Q: What does r²SCAN give for Ru₂Si (#62)?
A: The rms atomic displacement of ruthenium per Cartesian direction at 0 K is 0.032 Å and the rms atomic displacement of silicon per Cartesian direction at 0 K is 0.048 Å.

Q: What does r2SCAN+rVV10 give for C₆H₁₄Cl₄N₄ (#58)?
A: The rms atomic displacement of carbon per Cartesian direction at 0 K is 0.061 Å, the rms atomic displacement of hydrogen per Cartesian direction at 0 K is 0.136 Å, the rms atomic displacement of nitrogen per Cartesian direction at 0 K is 0.065 Å and the rms atomic displacement of chlorine per Cartesian direction at 0 K is 0.067 Å.

Q: What does r²SCAN give for B₂O₆SrZr (#148)?
A: The rms atomic displacement of strontium per Cartesian direction at 0 K is 0.043 Å, the rms atomic displacement of zirconium per Cartesian direction at 0 K is 0.034 Å, the rms atomic displacement of boron per Cartesian direction at 0 K is 0.053 Å and the rms atomic displacement of oxygen per Cartesian direction at 0 K is 0.060 Å.

Task: estimate the r²SCAN result for LaNi₂Si (#166).
Answer: rms atomic displacement of lanthanum per Cartesian direction at 0 K 0.039 Å, rms atomic displacement of nickel per Cartesian direction at 0 K 0.044 Å and rms atomic displacement of silicon per Cartesian direction at 0 K 0.051 Å

Q: What does r2SCAN+rVV10 give for Al₂Ca₂Se₅ (#164)?
A: The rms atomic displacement of calcium per Cartesian direction at 0 K is 0.051 Å, the rms atomic displacement of aluminum per Cartesian direction at 0 K is 0.054 Å and the rms atomic displacement of selenium per Cartesian direction at 0 K is 0.045 Å.

Task: estimate the r2SCAN+U result for Mn2VO5 (C2/c).
Answer: rms atomic displacement of manganese per Cartesian direction at 0 K 0.043 Å, rms atomic displacement of vanadium per Cartesian direction at 0 K 0.037 Å and rms atomic displacement of oxygen per Cartesian direction at 0 K 0.061 Å

Q: What does r²SCAN give for anti-CdI2-type ditantalum carbide?
A: The rms atomic displacement of tantalum per Cartesian direction at 0 K is 0.025 Å and the rms atomic displacement of carbon per Cartesian direction at 0 K is 0.048 Å.

Q: What does r²SCAN give for FeInLa₃S₇ (#173)?
A: The rms atomic displacement of lanthanum per Cartesian direction at 0 K is 0.039 Å, the rms atomic displacement of iron per Cartesian direction at 0 K is 0.053 Å, the rms atomic displacement of indium per Cartesian direction at 0 K is 0.041 Å and the rms atomic displacement of sulfur per Cartesian direction at 0 K is 0.054 Å.

Q: What does r2SCAN+U give for DyFeO3 (Pnma)?
A: The rms atomic displacement of dysprosium per Cartesian direction at 0 K is 0.031 Å, the rms atomic displacement of iron per Cartesian direction at 0 K is 0.037 Å and the rms atomic displacement of oxygen per Cartesian direction at 0 K is 0.054 Å.

Task: estimate the r²SCAN result for B₄Rh₄Sm (#137).
Answer: rms atomic displacement of samarium per Cartesian direction at 0 K 0.033 Å, rms atomic displacement of rhodium per Cartesian direction at 0 K 0.034 Å and rms atomic displacement of boron per Cartesian direction at 0 K 0.063 Å

Task: estimate the r²SCAN result for Cu₂KO₄Y (#123).
Answer: rms atomic displacement of potassium per Cartesian direction at 0 K 0.056 Å, rms atomic displacement of yttrium per Cartesian direction at 0 K 0.036 Å, rms atomic displacement of copper per Cartesian direction at 0 K 0.039 Å and rms atomic displacement of oxygen per Cartesian direction at 0 K 0.058 Å

Task: estimate the r2SCAN+rVV10 result for CrSbSe₄ (#12).
Answer: rms atomic displacement of chromium per Cartesian direction at 0 K 0.043 Å, rms atomic displacement of antimony per Cartesian direction at 0 K 0.037 Å and rms atomic displacement of selenium per Cartesian direction at 0 K 0.042 Å

Task: estimate the r²SCAN result for V3B2 (P4/mbm).
Answer: rms atomic displacement of vanadium per Cartesian direction at 0 K 0.034 Å and rms atomic displacement of boron per Cartesian direction at 0 K 0.053 Å

Q: What does r²SCAN give for dicopper antimonide (Cu₂Sb) (#129)?
A: The rms atomic displacement of copper per Cartesian direction at 0 K is 0.049 Å and the rms atomic displacement of antimony per Cartesian direction at 0 K is 0.038 Å.

Task: estimate the r²SCAN result for Ge₂MgSm₂ (#127).
Answer: rms atomic displacement of samarium per Cartesian direction at 0 K 0.034 Å, rms atomic displacement of magnesium per Cartesian direction at 0 K 0.061 Å and rms atomic displacement of germanium per Cartesian direction at 0 K 0.041 Å

Q: What does r²SCAN give for AlMgRhTi (#216)?
A: The rms atomic displacement of magnesium per Cartesian direction at 0 K is 0.054 Å, the rms atomic displacement of titanium per Cartesian direction at 0 K is 0.041 Å, the rms atomic displacement of rhodium per Cartesian direction at 0 K is 0.036 Å and the rms atomic displacement of aluminum per Cartesian direction at 0 K is 0.050 Å.